{"compound": "Si(111):F with one F per top Si", "system": "etch step (*Si)2SiF2 + F(g) → (*Si)SiF3 + *Si• (F• breaking the Si-Si back bond; once the site has reacted with 1 F2), cell area 1.15 nm²", "method": "r2SCAN+rVV10", "remark": "an adsorbed atom starts beneath the surface; the path was followed in a higher electronic state", "zero-point correction to ΔEr, infinitely separated reactants to product [eV]": 0.07}
{"compound": "monoclinic HfO2(-111) ALD starting surface with 2.3 terminal hydroxyls and 2.3 bridging hydroxyls (OH) per nm²", "system": "reaction O-H* + (O)2Hf(NMe2)2* → (O)3Hf(NMe2)* + HNMe2 (later ligand exchange; following O-H* + Hf(NMe2)4 → O-Hf(NMe2)3* + HNMe2 and then O-H* + O-Hf(NMe2)3* → (O)2Hf(NMe2)2* + HNMe2; the grafted Hf is bonded to four O of the surface), surface supercell of 1.31 nm²", "method": "r2SCAN+rVV10", "remark": "may be largely strain; the initial surface has a lower form", "ZPE contribution to the reaction energy, taken to the separated products [eV]": 0.01}
{"compound": "α-cristobalite SiO2(101) at a hydroxyl coverage of 4.9 nm⁻² (one OH per silanol Si)", "system": "reaction O-SiH2I* + H → O-SiHI* + H2 (hydrogen abstraction by a radical; following O-H* + SiH2I2 → O-SiH2I* + HI; the grafted Si is bonded to one O of the surface), simulation cell of area 1.63 nm²", "method": "r2SCAN+rVV10", "reaction zero-point energy change ΔZPE (infinitely separated reactants to infinitely separated products) [eV]": 0.01}
{"compound": "Rh(111) + 4.0 F nm⁻² (terrace)", "system": "etch step *RhF3 + *F → RhF4(g) (the Rh is an adatom, and takes F from the terrace), cell area 0.99 nm²", "method": "r2SCAN+rVV10", "remark": "r2SCAN+rVV10's magnetism here may be an artefact; the open-shell product is less sure", "ΔE_ZPE for the reaction to the separated products [eV]": 0.00}
{"compound": "otherwise H-terminated Si(110)", "system": "reaction SiH2CH3* + H* → SiH2* + CH4(g) (elimination from an adsorbed fragment; the group's CH3 leaves with the other site's H) at two bonded surface atoms (Ge-SiH2CH3 and Ge-H), simulation cell of area 1.25 nm²", "method": "r2SCAN+rVV10", "remark": "the path's product lies well above the lowest", "zero-point correction to the reaction energy (to the separated products) [eV]": 0.01}
{"compound": "otherwise hydrogen-terminated Ge(001) 2x1 surface", "system": "reaction GeH2(g) → GeH2* (addition to dangling bonds; the Ge atom bridges the two sites) at the two atoms of one dimer (bare Ge and bare Ge), surface supercell of 2.56 nm²", "method": "r2SCAN+rVV10", "change in the product's energy relative to the separated reactants on including ZPE [eV]": 0.13}
{"compound": "Mo(110) + 5.4 Cl nm⁻² (terrace)", "system": "etch step *MoCl4 + *Cl → MoCl5(g) (the Mo is an adatom, and takes Cl from the terrace), cell area 1.12 nm²", "method": "r2SCAN+rVV10", "remark": "the open-shell product is less sure", "ΔE_ZPE for the reaction to the separated products [eV]": -0.04}
{"compound": "hydroxylated bixbyite In2O3(111) with 3.4×10¹⁴ cm⁻² bridging OH groups", "system": "reaction OH* + MeSO3H → O3SMe* + H2O (surface group's replacement), surface supercell of 1.78 nm²", "method": "r2SCAN+rVV10", "remark": "the product isn't quite the equation's", "change in the reaction energy on including ZPE, for separated reactants going to separated products [eV]": -0.06}
{"compound": "bare β-phase Si3N4 (0001) surface", "system": "reaction HfCl4 → HfCl3* + Cl* (dissociative adsorption), surface supercell of 1.50 nm²", "method": "r2SCAN+rVV10", "remark": "other bonds change too", "change in the product's energy relative to the separated reactants on including ZPE [eV]": 0.05}
{"compound": "Nb(110) with 0.8 Cl per nm² on its terrace", "system": "etch step *NbCl4 + *Cl → NbCl5(g) (the Nb is an adatom, and takes Cl from the terrace), 1.23 nm² cell", "method": "r2SCAN+rVV10", "ΔE_ZPE for the reaction to the separated products [eV]": -0.01}
{"compound": "Co(0001) + 4.8 Br nm⁻² (terrace)", "system": "etch step *CoBr + *Br → CoBr2(g) (the Co is an adatom, and takes Br from the terrace), cell area 0.84 nm²", "method": "r2SCAN+rVV10", "remark": "the open-shell product is less sure", "ΔE_ZPE for the reaction to the separated products [eV]": -0.02}
{"compound": "amorphous SiOCN containing 11 atomic percent hydrogen (modeled as Si40O40N18C10H14)", "system": "reaction Si-N + HF → Si-F + H-N of one molecule with one Si-N bond, at one 1.73 Å bond chosen for a low-energy saddle point, where the attacked Si has 2 O, 1 N and 1 C neighbours and the leaving N has 3 Si, its other bonds lying at 107° and 135° to this one", "method": "r2SCAN+rVV10", "remark": "the glass is a bond-switching model; the attacked bond doesn't fully break", "ZPE-corrected minus uncorrected reaction energy (both measured from the free gas and the empty glass) [eV]": 0.14}